{"formula": "LiIBr2", "sg": "P63/mmc", "case": "uniaxial strain ∥ [1-100]: -1%", "xc": "MACE-MPA-0 (machine-learned potential)", "E(ε) − E(0) [meV/atom]": 0.180, "uniaxial stress (+ tensile, − compressive) [GPa]": -0.186}
{"formula": "KBa2BiO5", "sg": "Immm", "case": "-3% biaxial strain in the (010) plane, other dimensions held", "xc": "r2SCAN meta-GGA", "E(ε) − E(0) [meV/atom]": 23.76, "mean biaxial stress (tension positive) [GPa]": -7.223}
{"formula": "ordered Hg0.5Zn0.5Te", "sg": "P-4m2", "case": "+1.5% isotropic strain within the (001) plane", "xc": "Stillinger-Weber (force field)", "E(ε) − E(0) [meV/atom]": 2.726, "mean biaxial stress (tension positive) [GPa]": 0.935}
{"formula": "Zr4CdGa", "sg": "I422", "case": "uniaxial strain ∥ [110]: +1%", "xc": "MACE-MPA-0 (machine-learned potential)", "E(ε) − E(0) [meV/atom]": 0.461, "uniaxial stress (+ tensile, − compressive) [GPa]": 0.681}
{"formula": "cubic antiperovskite Ca3SnO", "case": "(111) in-plane biaxial strain of +1.5%, no out-of-plane cell relaxation", "xc": "vdW-DF2", "E(ε) − E(0) [meV/atom]": 4.125, "mean biaxial stress (tension positive) [GPa]": 1.896}
{"formula": "ordered Mg0.25Zn0.75Te", "sg": "P-43m", "case": "+3% isotropic strain within the (110) plane", "xc": "r2SCAN meta-GGA", "E(ε) − E(0) [meV/atom]": 14.14, "mean biaxial stress (tension positive) [GPa]": 2.470}
{"formula": "Zn3SSe2", "sg": "I-4m2", "case": "+2.4% biaxial strain in the (001) plane", "xc": "r2SCAN meta-GGA", "E(ε) − E(0) [meV/atom]": 6.094, "mean biaxial stress (tension positive) [GPa]": 1.884}
{"formula": "ZnCdO2", "sg": "P4/mmm", "case": "+1.2% uniaxial strain along [001]", "xc": "MACE-MPA-0 (machine-learned potential)", "E(ε) − E(0) [meV/atom]": 0.670, "uniaxial stress (+ tensile, − compressive) [GPa]": 1.458}
{"formula": "delta-WN", "sg": "P-6m2", "case": "+5.4% shear strain between [1-100] and [11-20]", "xc": "PET-OMat-S (machine-learned potential)", "E(ε) − E(0) [meV/atom]": 19.54, "tangential stress [GPa]": 10.66}
{"formula": "La2Y2O4TeSe", "sg": "Amm2", "case": "-1% isotropic strain within the (001) plane", "xc": "DFT (PBEsol)", "E(ε) − E(0) [meV/atom]": 2.363, "mean biaxial stress (tension positive) [GPa]": -1.983}
{"formula": "ordered Cs0.5Rb1.5KAs", "sg": "P3m1", "case": "uniaxial strain ∥ [0001]: +2%", "xc": "r2SCAN meta-GGA", "E(ε) − E(0) [meV/atom]": 1.074, "uniaxial stress (+ tensile, − compressive) [GPa]": 0.394}
{"formula": "Li3PTeSe3", "sg": "Cm", "case": "+1.5% biaxial strain in the (100) plane, other dimensions held", "xc": "BLYP", "E(ε) − E(0) [meV/atom]": 1.758, "mean biaxial stress (tension positive) [GPa]": 0.752}
{"formula": "PbTa2O6", "sg": "P4/mmm", "case": "uniaxial strain ∥ [001]: +2.25%", "xc": "DFT (PBEsol)", "E(ε) − E(0) [meV/atom]": 6.474, "uniaxial stress (+ tensile, − compressive) [GPa]": 6.349}
{"formula": "delafossite YCuO2", "sg": "R-3m", "case": "+1% isotropic strain within the (11-20) plane", "xc": "MACE-MPA-0 (machine-learned potential)", "E(ε) − E(0) [meV/atom]": 2.280, "mean biaxial stress (tension positive) [GPa]": 2.289}
{"formula": "cubic HgTe", "sg": "F-43m", "case": "uniaxial strain ∥ [111]: +2%", "xc": "DFT-LDA", "E(ε) − E(0) [meV/atom]": 2.167, "uniaxial stress (+ tensile, − compressive) [GPa]": 1.159}
{"formula": "rock-salt SrO", "sg": "Fm-3m", "case": "(001) in-plane biaxial strain of +1.6%, no out-of-plane cell relaxation", "xc": "rigid-ion Morse (force field)", "E(ε) − E(0) [meV/atom]": 5.060, "mean biaxial stress (tension positive) [GPa]": 2.829}